Cd1 O8 Sn2 Zn3 in R3̄m, #166, neutral Zn_Sn, 28-atom host supercell, chemical potentials taken from the elemental phases | DFT-r2SCAN | formation energy E_f: 3.54 eV
TiSiC2 in P63mc, In substituting for Si, 1 in 8 | DFT-r2SCAN | length of lattice vector a: 3.260 Å | lattice constant c: 10.48 Å | mean distance between the dopant and its 4 nearest neighbours: 2.192 Å | lattice volume change on a per-atom basis: 3.113 %